* a parallel bilayer of WSe2 in AbA BcB stacking, under a vertical pressure of 4 GPa, sites lettered from the bottom, anions in capitals: rev-vdW-DF2 with spin-orbit coupling (remark: not checked against measurements) ΔE_VB at K (two highest valence bands) 122 meV, atom-averaged electrostatic potential of the upper layer minus that of the lower layer -94.1 mV
* AbA BcB-stacked MoS₂ bilayer at 0° twist, ε_biaxial = -2%, registry given bottom first, anions in caps: rev-vdW-DF2 with spin-orbit coupling (remark: not checked against measurements) ΔE_VB at K (two highest valence bands) 60 meV, atom-averaged electrostatic potential of the upper layer minus that of the lower layer -53.3 mV
* AbA BcB-stacked MoSe₂ bilayer at 0° twist, out-of-plane pressure of 4 GPa, stacking labeled bottom to top, anions in uppercase: HSE06 on r2SCAN+rVV10 geometries (remark: not checked against measurements) ΔE_VB at K (two highest valence bands) 108 meV, atom-averaged electrostatic potential of the upper layer minus that of the lower layer -90.5 mV